Simulation summary

Within r²SCAN, a native C interstitial paired with a substitutional B impurity in C (Fd$\bar{3}$m, cubic) (charge 0, C1 but nearly Cs symmetry, atom: the defect's B, with 5 C as neighbours) is found to have an Einstein frequency along the stiffest axis (all other atoms fixed) of 957 cm^-1, a second-highest vibrational wavenumber from the single-atom partial Hessian (all other atoms frozen) of 940 cm^-1 and an Einstein wavenumber along the softest principal axis (all other atoms fixed) of 879 cm^-1.

Within r2SCAN on PBEsol geometries, randomly distributed W_Ni substitutional defects in NiSi (Pnma, orthorhombic) (6% of Ni sites, equivalent to 3.1 per 100 total lattice sites) is found to have an estimated relative weight of Ni states in the Fermi-level PDOS of 73 %, an estimated relative weight of Si states in the Fermi-level PDOS of 17 % and an estimated relative weight of W states in the Fermi-level PDOS of 10 %.

Si replacing Y in cubic Y$_{2}$O$_{3}$ (Ia$\bar{3}$, cubic) (Y site with 6 O ligands, mean bond length 2.28 Å, net spin moment 0 μB when the charge is +1 and 1 μB when it is 0) was studied in DD-r2SCAN (remark: one charge is never the lowest (negative U)), where its charge-state transition level (0/+) referenced to the VBM equals 5.66 eV and its charge-state transition level (0/+) under the CBM equals 1.16 eV.

An N atom (bonded to 2 C and Si, and to Ga of the surface) of intact adsorbed SiMe3(NMe2) on clean β-Ga$_{2}$O$_{3}$(010) slab (adsorbed at an areal density of 0.73/nm²) was studied in r2SCAN on r2SCAN+rVV10 geometries (remark: the surface is metastable, as it has a lower form), where its Bader atomic charge q(N) in the electronic ground state equals -1.45 e, its final-state Bader charge of N, including the core-hole charge equals -1.29 e and its adsorbate Bader electron gain in the core-hole state (overstates charge transfer) equals 0.22.

SiMe3Cl adsorbed on bare tetragonal SrTiO3(001), TiO2-ended (coverage 0.83 per nm², reacted: split into SiC3H9 (on O and Ti) and Cl (on Ti), 1 Si-Cl bond opened) was studied in r2SCAN+rVV10 (remark: not checked against measurements; the real surface's reconstruction is left out; other products may be lower), where its reactive adsorption energy from the gas (negative if exothermic) equals -2.08 eV.

Within HSE06, an As dangling bond (backed by two Ga and one As) with added NH2 near the interface of Al2O3 on As-terminated GaAs(001) (interface 2: GaAs(001)/Al$_{2}$O$_{3}$, lower GaAs face, As termination, 1.2 Å into GaAs) (remark: one site in one model; the passivant also bonds to other atoms; this method missed its lab check) is found to have a Fermi contact coupling of 75As at the atom carrying the most spin, charge state -1 of 586.4 MHz.

Within ωB97M-V//ωB97X-D3(BJ), the gas-phase ligand exchange Cu(iPr-amd) + SiH(CH3)3 → CuH + Si(CH3)3(N(C(CH3)(NCH(CH3)2))(CH(CH3)2)) (iPr-amd: N,N'-diisopropylacetamidinate) (remark: not checked against measurements) is found to have a H(products) − H(reactants) at 298 K of 9.4 kJ mol⁻¹, a reaction free energy ΔG at 100 °C and 1 bar of 24.0 kJ mol⁻¹, a reaction free energy ΔG at 200 °C and 1 bar of 27.8 kJ mol⁻¹, a reaction free energy ΔG at 300 °C and 1 bar of 31.4 kJ mol⁻¹ and a reaction free energy ΔG at 400 °C and 1 bar of 35.0 kJ mol⁻¹.

Within PBEsol ΔSCF on r2SCAN+rVV10 geometries, a surface W atom (bonded to 10 W, and to Al of the adsorbate; level with the adsorbate-free surface's top heavy atom) beside intact adsorbed AlCl3 on bare W(110) (coverage 0.88 per nm²) (remark: its lab check passed, but had no case like this; at best metastable, as a reacted form is lower) is found to have a W 4f7/2 core-level binding energy relative to E$_{F}$ (calibrated against one experimental peak) of 31.05 eV and a tungsten 4f7/2 core-electron binding energy shift (ΔCEBE) from the same level in the substrate of -0.34 eV.

Within RPBE//rev-vdW-DF2, Ir(C5H7O2)(CO)$_{2}$ adsorbed on Ir(211) with 2.2 preadsorbed B per nm² (1.82 nm² cell, acac: acetylacetonate) (remark: the same calculation in rev-vdW-DF2 missed its lab check on clean surfaces) is found to have a ΔE$_{ads}$ (negative for stable adsorption) of -1.83 eV.

The reaction Te-O + H2O → Te-OH + H-O of one molecule with one Te-O bond in amorphous TeO$_{2}$ network (single reaction site picked for a low TS: breaking bond 2.13 Å, first shell of attacked Te 4 O, first shell of leaving O 2 Te, angle at leaving atom 112°) was studied in r2SCAN+rVV10 (remark: barely checked against measurements; a learned potential made the glass; probably about 0.2 eV too low, to judge by coupled cluster on molecules; a higher saddle may lie on the way), where its energy of the transition state with respect to the separated reactants (free molecule and glass) equals 0.05 eV.

the reaction N2H4* → 2 NH2* on Ru(0001) precovered with 1.3 dmpd per nm² (1.59 nm² cell, dmpd: 2,4-dimethylpentadienyl) was studied in harmonic transition-state theory on RPBE//rev-vdW-DF2 (remark: any barrier to entering the layer is left out), where its log10 of the reactive uptake coefficient at 300 °C, excluding site blocking by the layer equals -2.3.

A Cl atom (bonded to Al of the surface; accepting 2 H bonds from O) of reacted SiMe3Cl (split into C3H9Si (on O) and Cl (on Al)) on hydroxylated α-Al2O3(1-102), with 4.1 terminal OH and 4.1 bridging OH per nm² (coverage 0.82 per nm²) was studied in HSE06 ΔSCF on r2SCAN+rVV10 geometries (remark: not checked against measurements; other products may be lower), where its core-level shift (CLS) of Cl 2p3/2 with respect to Cl bound to Si in the free chlorotrimethylsilane molecule equals -1.71 eV.

Within r2SCAN-D4/SMD//B3LYP-D4, the aqueous-phase hydrolysis of the Ge-Si linkage by H$_{3}$O⁺ in the GeH(OH)$_{2}$-SiH$_{3}$ cluster representing SiGe (extra explicit H2O: 3, etchant: 1 mol/L, mechanism: dissociative) (remark: this method missed its lab check; the change with temperature is unreliable; probably too high, as the hydronium must stay beside the bond; ωB97M-V's barriers for Ge and SiGe are far above those from measured etch rates) is found to have a base-10 logarithm of the per-bond Eyring rate in s⁻¹ at 80 °C and an etchant concentration of 1 mol L⁻¹ of -16.4 and a base-10 logarithm of the per-bond Eyring rate in s⁻¹ at 160 °C and an etchant concentration of 1 mol L⁻¹ of -12.7.

an O vacancy near the interface of amorphous La2O3 on amorphous HfO2 (4.1 Å into the amorphous HfO2 from interface 2, at a site bonded to 3 Hf) was studied in HISS (remark: one site in one model; a metastable level in HSE06; the glass itself may hold the carrier; the same calculation in HSE06 missed its lab check), where its 0/-1 trap level above the valence band edge of amorphous La$_{2}$O$_{3}$ equals 4.83 eV and its -1/-2 trap level above the valence band edge of amorphous La$_{2}$O$_{3}$ equals 4.77 eV.

Within HSE06 on r2SCAN geometries, the C vacancy at the C core of the Frank partial of vacancy type in SiC (P63mc) (4H polytype, Burgers vector 1/4[0001], line along ⟨11-20⟩, fault plane (0001), lowest core structure found, one defect per 12.3 Å of line) (remark: the same calculation in r2SCAN missed its lab check in Si; may include the metastable core's own relaxation) is found to have a defect–dislocation interaction energy at E$_{F}$ = E$_{g}$/2 above the VBM, attraction counted as positive, charge 0 at the core and +2 in bulk of 4.37 eV, a binding energy to the dislocation in charge state +2 (positive = attractive) of 2.88 eV, a binding energy to the dislocation in charge state +1 (positive = attractive) of 3.88 eV and a binding energy to the dislocation in charge state 0 (positive = attractive) of 4.58 eV.

Within r2SCAN+rVV10, substitutional defect Ta_Hf in an unsupported 1T-HfS$_{2}$ sheet one monolayer thick (remark: depends on the cell's size; such values missed their lab check) is found to have a charge-state transition level (-/0) referenced to the VBM of 1.64 eV, a charge-state transition level (-/0) under the CBM of -0.01 eV and a (0/-1) charge transition level relative to the vacuum level of -5.07 eV.